Measurements on Pb2MgWO6 (C2221) find a density of 9190 kg/m³, or 9.19 g/cm³. Pb2MgWO6 (lead magnesium tungstate) [P2_1/c, monoclinic] was studied in DFT-r2SCAN, where its crystallographic density Dx equals 9.392 g/cc, its average nearest-neighbor distance equals 2.078 Å, its cell length a equals 5.672 Å, its unit cell dimension b equals 5.637 Å, its unit-cell parameter c equals 9.751 Å and its angle between the a and c axes of the conventional cell equals 125.4 °. Al3 As3 Ga4 Sb4 [Imm2, orthorhombic] was studied in DFT-r2SCAN, where its crystallographic density Dx equals 4.817 g/cc, its average nearest-neighbor distance equals 2.561 Å, its cell length a equals 4.218 Å, its unit cell dimension b equals 4.221 Å, its unit-cell parameter c equals 41.50 Å and its mean distance between the antimony site and the 4 closest atoms equals 2.635 Å. ordered Hf0.5Zr0.5Ta0.5Nb0.5Sn [Aem2, orthorhombic] was studied in DFT-r2SCAN, where its crystallographic density Dx equals 10.28 g/cc, its average nearest-neighbor distance equals 2.894 Å, its cell length a equals 5.738 Å, its unit cell dimension b equals 5.733 Å and its unit-cell parameter c equals 15.34 Å. Within r2SCAN+rVV10, I6 Mg1 Sn2 [C2/m, monoclinic] is found to have a crystallographic density Dx of 4.834 g/cc, an average nearest-neighbor distance of 3.029 Å, a cell length a of 18.80 Å, a unit cell dimension b of 4.347 Å, a unit-cell parameter c of 8.779 Å and an angle between the a and c axes of the conventional cell of 101.5 °. Ti2FePt9 [P4/mmm] was studied in DFT-PBEsol (remark: not the ground state), where its crystallographic density Dx equals 17.99 g/cc, its average nearest-neighbor distance equals 2.730 Å, its cell length a equals 3.889 Å, its unit-cell parameter c equals 11.64 Å and its mean distance between the platinum site and the 12 closest atoms equals 2.748 Å. C2 In4 Se1 Sn1 [P-6m2, hexagonal] was studied in DFT-r2SCAN, where its crystallographic density Dx equals 7.394 g/cc, its average nearest-neighbor distance equals 2.559 Å, its cell length a equals 3.585 Å, its unit-cell parameter c equals 13.74 Å and its mean distance between the indium site and the 3 closest atoms equals 2.401 Å. Within DFT-HSE06, ordered LiIn0.5Ga0.5S0.5Se1.5 [P1, triclinic] is found to have a crystallographic density Dx of 4.061 g/cc, an average nearest-neighbor distance of 2.400 Å, a cell length a of 5.822 Å, a unit cell dimension b of 5.884 Å, a unit-cell parameter c of 6.918 Å and a mean distance between the gallium site and the 4 closest atoms of 2.384 Å. Within DFT-r2SCAN, As1 Mn1 Mo1 [P4/nmm, tetragonal] is found to have a crystallographic density Dx of 8.027 g/cc and an average nearest-neighbor distance of 2.468 Å.